| Compound | Space group | Functional | Direct absorption onset at α = 1 μm⁻¹ [eV] | Calculated absorption onset relative to the band gap [eV] | Direct absorption onset at α = 10 μm⁻¹ [eV] | Direct optical absorption coefficient α at λ = 589 nm [per μm] | Theoretical maximum power conversion efficiency of a 0.5 μm thick solar cell from direct absorption [%] |
|---|---|---|---|---|---|---|---|
| Ra2LaAmO6 | I4/m | r²SCAN shifted to the HSE06 gap | 3.40 | 0.12 | 4.26 | 0.00 | 0.8 |
| C4H6CdClN3O3S | P-1, No. 2 | r²SCAN+rVV10 shifted to the HSE06 gap | 6.51 | 0.23 | 6.86 | 0.00 | 0.0 |
| TlMgAsO4·6H2O | Pmn21 | r²SCAN+rVV10 shifted to the HSE06 gap | 6.18 | 0.14 | 6.27 | 0.00 | 0.0 |
| RbCaTiF6 | Imma, No. 74 | r²SCAN+U shifted to the HSE06 gap | 5.49 | 2.19 | 7.92 | 0.00 | 0.2 |